Simulation summary

r2SCAN+rVV10 run on hydroxylated m-HfO₂(001) (7.6 μ-OH per nm²), band of the O-H stretch of OH bonded to two Hf (one mode per cell) at the reacting site before the step O-H* + O-MoO2Cl* → (O)2MoO2* + HCl (earlier: MoO2Cl2 binds at O-H and loses Cl as HCl), 1.1 nm² cell (remark: such values missed their lab check in r2SCAN+rVV10) finished: harmonic wavenumber = 3833 cm-1, anharmonic wavenumber (Morse estimate) = 3647 cm-1, harmonic wavenumber with D in place of H = 2792 cm-1
DFT (PBEsol) run on clean Mo(110) surface, band of the symmetric Mo-C stretch of CH3 bonded to three Mo (mixed with the rock of CH3 bonded to three Mo; one mode per cell) at the reacting site before the step Me* → CH2* + H* (earlier: Me is adsorbed alone), 1.1 nm² cell (remark: such values missed their lab check in r2SCAN+rVV10) finished: harmonic wavenumber = 396 cm-1
rev-vdW-DF2 run on amorphous SiO2 with 4.1 OH per nm², band of the antisymmetric deformation of CH3 bonded to N (mixed with the antisymmetric deformation of CH3 bonded to C; scissor of CH2 bonded to C and N; 5 modes per cell) at the reacting site before the step O-H* + (O)2Hf(NEtMe)2* → (O)3Hf(NEtMe)* + HNEtMe (earlier: Hf(NEtMe)4 binds at O-H and loses NEtMe as HNEtMe, then the grafted group loses NEtMe as HNEtMe to another O-H), 1.5 nm² cell (remark: such values missed their lab check in r2SCAN+rVV10; one small patch, and a learned potential made the glass) finished: harmonic wavenumber (intensity-weighted mean) = 1440 cm-1
r2SCAN+rVV10 run on amorphous InGaZnO4 with 6.9 OH per nm², band of the O-H stretch of weakly hydrogen-bonded OH bonded to In and Zn (one mode per cell) at the reacting site after the step O-H* + O-SiH2(NHtBu)* → (O)2SiH2* + tBuNH2 (earlier: SiH2(NHtBu)2 binds at O-H and loses NHtBu as tBuNH2), 1.2 nm² cell (remark: such values missed their lab check in r2SCAN+rVV10; one small patch, and a learned potential made the glass; the product may have lower forms) finished: harmonic wavenumber = 3719 cm-1, harmonic wavenumber with D in place of H = 2708 cm-1
HSE06 at r2SCAN's lattice run on A-type lanthanum sesquioxide, complex formed by aluminum incorporated on the lanthanum sublattice and nitrogen incorporated on the oxygen sublattice (Al_La–N_O), charge +4, at a 4-fold site of O, C1 symmetry, local vibrational mode: the 2nd highest of 6, an asymmetric O-N-O stretch (remark: its lab check passed, but had no case like this) finished: harmonic wavenumber = 1045 cm-1
RPBE at r2SCAN's lattice run on zinc-blende SiGe, complex formed by phosphorus incorporated on the germanium sublattice and an interstitial oxygen atom (P_Ge–Oᵢ), an ordered alloy, charge +1, Cs symmetry, local vibrational mode: the 2nd highest of 7 finished: harmonic wavenumber (64-site cell, one k-point) = 488 cm-1
PBEsol at r2SCAN's lattice run on ZB indium monophosphide, complex formed by magnesium incorporated on the indium sublattice and phosphorus on the indium site (Mg_In–P_In), charge +1, Cs symmetry, local vibrational mode: the 3rd highest of 12 found about its light atoms (remark: further local modes may be missing) finished: harmonic wavenumber (64-site cell, one k-point) = 364 cm-1
r2SCAN+rVV10 run on β-Si₃N₄(0001) with 6.0 NH₂/nm² and 6.0 NH/nm², band of the skeletal bend at Si bonded to C, N and two O (mixed with the skeletal bend at CH bonded to two C; the 3rd highest in wavenumber of 3 such; one mode per cell) at the reacting site after the step N-H* + SiPh(OMe)3 → N-SiPh(OMe)2* + MeOH, 1.5 nm² cell (remark: such values missed their lab check in r2SCAN+rVV10; the product may have lower forms; less sure, as it couples to atoms that were held) finished: harmonic wavenumber = 397 cm-1, harmonic wavenumber with D in place of H = 376 cm-1